Computed values

crystal & space group & case & method & remark & result \\
\hline
wurtzite ZnO with Li on 8.33% of the cation sites and In on 8.33% of the cation sites & - & stress-free, one quasi-random Zn40Li4In4O48 cell, single domain & r2SCAN meta-GGA & not checked against measurements & piezoelectric constant e33 1.26 C/m²; piezoelectric constant e31 -0.70 C/m²; piezoelectric constant e15 -0.50 C/m²; piezoelectric constant e31,f of a clamped film -1.42 C/m² \\
Si(111), with one H on each top Si atom & - & ordered monolayer of the alkyne C20H38 (Si-H* + R-C≡CH → Si-CH=CHR*, R = octadecyl), 3.13 molecules per nm², 2 per cell & optB88-vdW on rev-vdW-DF2 geometries & not checked against measurements & reaction energy per molecule (from the uncoated surface and the gas, negative if favourable) -4.02 eV \\
interstitial H at the coincidence interface of NiAl(110) with Si-terminated 3C-SiC(111) & - & one solute per 1.16 nm² of interface, lattice-matched at 10:14 surface cells with a 10.9° twist, mismatch strain of 1.4% and -0.6% taken up by SiC & r2SCAN meta-GGA & not checked against measurements; an idealized interface, with no sites tried inside the SiC & free-surface segregation energy from an interstitial site in bulk NiAl (negative if bound) (solute on the NiAl fracture surface) -1.19 eV \\
the second transition state in the aqueous cleavage of the Ga-Sb bond of Ga(OH)2(H2O)-SbH2 (a cluster model of GaSb) by OH⁻ & - & 3 further explicit waters, etchant at 1 mol/L, hydrolysis; at this point: H transfer & ωB97M-V/SMD//B3LYP-D4 & - & intrinsic atomic orbital charge on the central Ga 1.35 e; intrinsic atomic orbital charge on the leaving Sb -0.17 e \\
diffusion of host Ti atoms along the [1$\bar{2}$10](10$\bar{1}$2) STGB of HCP titanium & - & - & r2SCAN meta-GGA & this method missed its lab check; the host has moments that may be an artifact; not relaxed in its magnetic state & activation energy including any defect formation (along [10-1-1]) 2.05 eV; activation energy in the easiest direction minus the bulk's -1.01 eV \\
free-standing rutile (P42/mnm) TiO$_2$(101) slab with 6 cation layers & - & 2×1 surface unit cell, area 50 Å², HF adsorbed on both sides, 5 on each & r2SCAN+rVV10 & not checked against measurements & mean bond length of F bound to 1 cation (at the surface) 1.81 Å; mean Bader charge of F bound to 1 cation (at the surface) -0.66 e; mean bond length of F bound to 2 cations (at the surface) 1.99 Å; mean Bader charge of F bound to 2 cations (at the surface) -0.73 e; mean bond length of O bound to 2 cations (at the surface) 1.80 Å; mean Bader charge of O bound to 2 cations (at the surface) -1.03 e \\
iPrOH adsorbed on bare Cu2O(111) & - & molecular adsorbate, areal density 0.81 nm⁻² & r2SCAN+rVV10 & - & adsorption energy (negative if bound) -1.41 eV \\
thermally driven ALD of NiSi by alternating exposure of the mixed nickel/silicon-terminated NiSi(111) surface to (cyclopentadienyl)nitrosylnickel and then SiH$_2$Cl$_2$ & - & doses: 10 Pa for 2 s then 100 Pa for 10 s, with 5 s purges & a mean-field microkinetic model on rev-vdW-DF2 (worse than guessing on published processes) & this model missed its lab check; the model has no sink for the precursor's carbon, so any that stays limits growth; some by-products' volatility is assumed; saturation is unsure, as dense layers rebuild the surface; no growth of NiSi, with solid SiO2 favoured; that may be false, as this functional puts deposition too far uphill; not yet steady & net Ni growth per cycle (400 °C) 0.017 atoms/nm²; net Si growth per cycle (400 °C) 0.050 atoms/nm² \\
B penetration into Al-terminated θ-CuAl$_2$(001) & - & B areal density 1.4 nm⁻², initial state: most stable surface site, final state: most stable subsurface site no deeper than 2.15 Å & rev-vdW-DF2 & not checked against measurements & overall barrier (without zero-point energy) 0.97 eV; zero-point correction to the barrier -0.03 eV; rate prefactor (300 °C) 8.4e+12 s⁻¹ \\
α-PbO2-type TiO2 with 1 Be for Ti and 2 F for O in 8 formula units & - & lowest arrangement found, stress-free, space group P1 & HSE06 on r2SCAN+rVV10 geometries & not checked against measurements; the α-PbO2-type cell is partly reconstructed; the α-PbO2-type cell's phonons weren't tested & calculated band gap 4.3 eV \\
InGaZnO$_4$ (amorphous, low density, 5.24 g/cm³) & - & In atom (bonded to 5 O at 2.04 to 2.35 Å), pristine, quenched model 7 & LAK on r2SCAN geometries & such values missed their lab check, which had only other elements; a learned potential made the glass & quadrupole coupling C_Q of ¹¹⁵In 233 MHz \\
non-crystalline Si$_3$N$_4$ with 4.3 surface NH$_2$ and 4.3 surface NH per square nanometer & - & MoO2Cl2 adsorbed on a full inhibitor layer of benzenethiol (bound by PhSH + NH2* → C6H5S* + NH3; 3.4 per nm²), less one molecule per cell,, in-plane cell area 1.16 nm² & ωB97M-V//r2SCAN+rVV10 & not checked against measurements; one patch of a glass that a learned potential made; the slab has a lower form & molecular adsorption energy (negative if bound) -1.00 eV \\
cubic yttrium oxide & - & P at the O position, using elemental reference phases for the atomic chemical potentials & HSE06 hybrid DFT & an unsure finite-size correction; not checked against measurements & formation energy with Fermi level at valence band top (charge +5) -6.28 eV \\
a-SiO$_2$ (4.1 OH/nm²) & - & reaction O-H* + Hf(NO3)4 → O-Hf(NO3)3* + HNO3 at a full inhibitor layer of (dimethylamino)trimethylsilane (bound by SiMe3(NMe2) + H* → SiC3H9* + C2H7N; 2.8 per nm²), less one molecule per cell,, A = 1.45 nm², P = 10 Pa & transition-state theory on r2SCAN+rVV10 & not checked against measurements; one patch of a glass that a learned potential made; the slab has a lower form; with estimated vibrations & log10 of the rate constant of desorption of the gaseous product in s⁻¹ (250 °C) 10.1; log10 of the reaction probability per collision (250 °C) -2.9 \\
water attack on cluster-modeled SiGe (GeH(GeH$_3$)$_2$-SiH$_3$) with Ge-Si bond rupture in aqueous solution & - & microsolvated by 3 additional waters, in pure water, direct adduct-free channel & r2SCAN-D4/SMD//B3LYP-D4 & this method missed its lab check & Gibbs energy of the reactant complex relative to the separated reactants (25 °C) 20.2 kJ/mol; Gibbs energy of the first transition state relative to the separated reactants (Ge-O forms and Ge-Si breaks, 25 °C) 205.3 kJ/mol; Gibbs energy of the intermediate relative to the separated reactants (with the bond broken and a new group on the center, 25 °C) 180.7 kJ/mol; Gibbs energy of the product complex relative to the separated reactants (25 °C) 34.3 kJ/mol \\
AlP (aluminum phosphide) & F$\bar{4}$3m, No. 216 & twin lamella with a thickness of 3d (d = interplanar spacing) on (111), both interfaces combined, period 57 Å & r2SCAN meta-GGA & not checked against measurements & calculated band gap without the fault 1.925 eV \\
an O vacancy with added F near the interface of amorphous SiO2 on amorphous InGaZnO4 & - & 2.2 Å into the amorphous InGaZnO4 from interface 1 & HSE06 hybrid DFT & one site in one model; a lower structure may be missing; not checked against measurements & binding energy (positive if bound) relative to a free F atom (Fermi level at the VBM of amorphous InGaZnO4) 2.78 eV; binding energy (positive if bound) relative to a free F atom (Fermi level at mid-gap of amorphous InGaZnO4) 4.09 eV \\
Ag monomer on bare NiAl(110) & - & no reaction with the surface & r2SCAN+rVV10 & this method missed its lab check & binding energy against the free atom (positive if bound) 2.84 eV \\
aqueous reaction CH3COOH + Si(OH)3(OB(OH)2) → B(OH)2(OC(O)(CH3)) + Si(OH)4 & - & 1 M undissociated species in pure water, implicit solvent only & ωB97M-V/SMD//B3LYP-D4 & checked against only a few measurements & Gibbs energy of reaction at 25 °C 19.8 kJ/mol; electronic energy of reaction 22.1 kJ/mol \\
amorphous In-Ga-O with In:Ga = 1:2 & - & O atom (bonded to 1 In and 2 Ga; 3.56 Å from the defect) at an O vacancy (charge 0; the missing O was bonded to 2 In and 2 Ga; nearest metals Ga at 1.8 Å, In at 1.8 Å, Ga at 2.2 Å, In at 2.8 Å and Ga at 3.5 Å) & LAK on r2SCAN geometries & such values missed their lab check; a learned potential made the glass; includes a lasting rearrangement of the glass & quadrupole coupling C_Q of ¹⁷O 4.76 MHz \\
ferroelectric Pca2_1 Hf$_{0.5}$Zr$_{0.5}$O$_2$(001) film sandwiched between Ti-terminated TiN(111) electrodes under short-circuit conditions & - & 10 cation planes thick, ordered alloy, rock-salt TiN strained to fit the film, abrupt single-domain model, polarization counted from cubic fluorite, at the interface that the polarization points toward & r2SCAN+rVV10 & not checked against measurements; the film became distorted at an interface; the film reconstructed here & areal density of contacts from the film's O to the electrode's Ti 22.7 per nm²; shortest length of contacts from the film's O to the electrode's Ti 2.08 Å; mean length of contacts from the film's O to the electrode's Ti 2.19 Å; areal density of contacts from the film's Hf to the electrode's Ti 12.6 per nm²; shortest length of contacts from the film's Hf to the electrode's Ti 2.86 Å; mean length of contacts from the film's Hf to the electrode's Ti 3.26 Å \\
sphalerite zinc selenide & - & Hf at the Zn position, dopant-favourable growth limit, (Δμ_Hf, Δμ_Zn) = (-1.25, 0) eV with respect to the elements & r2SCAN with HSE06 band edges & not checked against measurements & formation energy with Fermi level at valence band top (charge +2) -1.11 eV; formation energy with Fermi level in mid gap 1.31 eV \\
a-Al$_2$O$_3$ (7.2 OH/nm²) & - & dicarbonyl(cyclopentadienyl)cobalt adsorbed, in-plane cell area 1.11 nm² & r2SCAN+rVV10 & includes a surface proton's move; one patch of a glass that a learned potential made; the slab has a lower form & shortest distance from the molecule's O to the surface's Al 2.30 Å; net Bader charge of the adsorbed molecule 0.02 e \\
amorphous In-Ga-Zn oxide (In:Ga:Zn = 2:1:2) & - & Zn atom (bonded to 4 O; 3.92 Å from the defect) at interstitial H (charge +1; as a hydroxyl; nearest metals Ga at 2.4 Å, In at 2.4 Å, In at 2.7 Å, Zn at 2.8 Å and Zn at 3.0 Å) & LAK on r2SCAN geometries & such values missed their lab check; a learned potential made the glass & quadrupole coupling C_Q of ⁶⁷Zn 31.1 MHz \\